Calculations on the (0001) surface plane of ilmenite-type CaPbO3 (against: water) with band alignment (HSE06, as a correction to r2SCAN) yield a margin for making hydrogen at pH 7 by HSE06 of 1.64 eV, a margin for making oxygen at pH 7 by HSE06 of 0.07 eV and a limiting margin for splitting neutral water by HSE06 of 0.07 eV. Calculations on the (001) surface of MgZn2AlN3 (space group P2/m) (against: water) with band alignment (HSE06, as a correction to r2SCAN) yield a margin for making hydrogen at pH 7 by HSE06 of 1.74 eV, a margin for making oxygen at pH 7 by HSE06 of -1.20 eV and a limiting margin for splitting neutral water by HSE06 of -1.20 eV.